Crystal & Symmetry & Case & Theory & Remark & Result \\
\hline
reaction Ru(tmm)(CO)3* → Ru(CO)3* + tmm* on Ru(0001) precovered with 7.5 CO per nm² & - & 1.59 nm² cell, tmm: trimethylenemethane & rev-vdW-DF2 & this method missed its lab check on clean surfaces' barriers; a lower path may have been missed; only an estimate, as no saddle converged & activation barrier from the adsorbed reactant 1.19 eV; energy of the transition state relative to the gas-phase reactant -1.53 eV \\
H/Si(111) & - & reaction SnH4(g) + H* → SnH3* + H2(g) (exchange with a surface group; the molecule's Sn atom gives one of its own H atoms to the leaving group, and takes the surface's) at a surface Si atom, simulation cell of area 1.15 nm² & HSE06-D3(BJ)//r2SCAN+rVV10 & not checked against measurements & activation barrier (from the adsorbed state) 2.09 eV; transition-state energy (relative to the separated reactants) 1.84 eV; reverse barrier (from the adsorbed products) 2.48 eV; overall barrier (largest rise from any state to a later one, desorption included) 2.09 eV \\
HF$_2$⁻-induced Si–N bond scission at the SiF$_2$-NH unit of the silicon nitride model ring SiF$_2$NH(SiH$_2$NH)$_3$ in water & - & 3 extra explicit H2O, [etchant] = 1 M, associative pathway & ωB97M-V/C-PCM//B3LYP-D4 & this method missed its lab check; ωB97M-V's Si-N barriers are far below those from measured etch rates & Gibbs energy barrier at 25 °C (largest rise from the reactants or any minimum reached first) 38.9 kJ/mol; log10 of the Eyring rate per bond in s⁻¹ (25 °C, 1 mol/L of etchant) 6.0 \\
the product complex of the gas-phase protolysis Ru(C2H5)Cp(CO)2 + HBr → Ru(C2H5)Br(CO)2 + CpH & - & singlet & PBE0-D3(BJ)//ωB97X-D3(BJ) & not checked against measurements & enthalpy at 298 K relative to the separated reactants -8.8 kJ/mol \\
hydroxylated α-Al$_2$O$_3$ (0001) with a bridging OH density of 15.3 nm⁻² & - & reaction O-H* + (O)2Ti(OiPr)2* → (O)3Ti(OiPr)* + iPrOH (later ligand exchange; following O-H* + Ti(OiPr)4 → O-Ti(OiPr)3* + iPrOH and then O-H* + O-Ti(OiPr)3* → (O)2Ti(OiPr)2* + iPrOH; the grafted Ti is bonded to two O and one OH of the surface), simulation cell of area 1.37 nm² & rev-vdW-DF2//r2SCAN+rVV10 & r2SCAN+rVV10 missed its lab check on barriers & activation barrier (from the start of the path) 0.33 eV; reverse barrier (from the adsorbed products) 0.11 eV; overall barrier (largest rise from any state to a later one, desorption included) 0.68 eV \\
layer of (100)-oriented o-Hf$_{0.5}$Zr$_{0.5}$O$_2$ with an amorphous SiO$_2$ underlayer & - & Si atom (bonded to 4 O at 1.60 to 1.63 Å; 2.9 Å from the defect's centre; 4.3 Å into the amorphous SiO2 from the interface) at an O vacancy (charge +2; 1.9 Å into the amorphous SiO2 from the interface) in a stack & PBEsol ΔSCF on HSE06 geometries & atoms' shifts narrowly missed their lab check; one small model of the interface; the alloy is an ordered stand-in; includes a wider rearrangement of the stack; atoms move off their sites; the defect has rebonded away from its first site; the frozen core made Si's shifts 12% too large in test molecules & core-level Si 2p binding-energy shift (relative to the same atom without the defect) 0.52 eV; initial-state part of the Si 2p shift (relative to the same atom without the defect) 0.46 eV; final-state (screening) part of the Si 2p shift (relative to the same atom without the defect) 0.06 eV \\
beta-silicon nitride & P6$_3$/m & antisite silicon on the nitrogen sublattice complexed with a substitutional boron impurity at the silicon site, 3-fold Si-coordinated N site, mean distance 1.73 Å, total magnetic moment 0 μB for q = 0 and 1 μB for q = -1 & DD-r2SCAN & the same atoms are lower as another defect; one charge is never the lowest (negative U) & mass-weighted displacement ΔQ between the charge states (0/-1) 3.06 amu^½ Å; largest displacement of an atom between the charge states (0/-1) 0.46 Å \\
reaction of HF with GeH$_2$(SiH$_3$)–SiH$_3$ (model compound for SiGe) that cleaves the Ge–Si linkage in aqueous solution & - & with 2 extra water molecules treated explicitly, 1 mol L⁻¹ etchant, direct pathway involving no adduct & ωB97M-V/C-PCM//B3LYP-D4 & this method missed its lab check; ωB97M-V's barriers for Ge and SiGe are far above those from measured etch rates & Gibbs energy barrier at 25 °C (largest rise from the reactants or any minimum reached first) 210.2 kJ/mol; log10 of the Eyring rate per bond in s⁻¹ (25 °C, 1 mol/L of etchant) -24.0 \\
Ga-Zn-O in the amorphous phase (Ga:Zn at. ratio 1:1) & - & Zn atom (bonded to 4 O and 1 H; to 4 O without the defect; 2.11 Å from the defect) at interstitial H (charge -1; as H on metal; nearest metals Ga at 1.5 Å, Zn at 2.1 Å, Ga at 2.7 Å, Zn at 2.9 Å and Ga at 3.1 Å) & LAK on r2SCAN geometries & such values missed their lab check; a learned potential made the glass; usually not the lowest form at this charge; includes a lasting rearrangement of the glass & quadrupole coupling C_Q of ⁶⁷Zn -24.2 MHz \\
bilayer of GaSe-type GaInSe2 (Se-Ga-In-Se from the bottom) on ZrSe2 in AbC AccA stacking & - & site order bottom to top, uppercase = anion, coherently strained layers & rev-vdW-DF2 & not checked against measurements; sensitive to the choice of valence shells & interlayer spacing between the facing atomic planes 3.095 Å \\
the reaction CH3OH* → CH2OH* + H* on Mo(110) precovered with 2.3 acac per nm² & - & 1.75 nm² cell, acac: acetylacetonate & optB88-vdW//rev-vdW-DF2 & the same calculation in rev-vdW-DF2 missed its lab check on clean surfaces' barriers; the layer has a lower arrangement that the search missed; the barrier may be too high, as the path starts above the reactants' lowest state; any barrier to entering the layer is left out & energy of the transition state relative to the gas-phase reactant 0.43 eV \\
Si vacancy near the SiO$_2$/relaxed Si$_{0.75}$Ge$_{0.25}$(001) interface & - & at a depth of 7.9 Å in the Si$_{0.75}$Ge$_{0.25}$ from interface 1, with 1 Ge + 3 Si as nearest neighbors & DFT-HSE06 & one site in one model; one charge is only metastable; this method missed its lab check & transition level above valence band of Si0.75Ge0.25 (+2/+1) -0.30 eV; transition level below conduction band of Si0.75Ge0.25 (+2/+1) 1.31 eV; transition level above valence band of amorphous SiO2 (+2/+1) 3.86 eV; transition level below conduction band of amorphous SiO2 (+2/+1) 3.61 eV; transition level above valence band of Si0.75Ge0.25 (+1/0) -0.04 eV; transition level below conduction band of Si0.75Ge0.25 (+1/0) 1.05 eV \\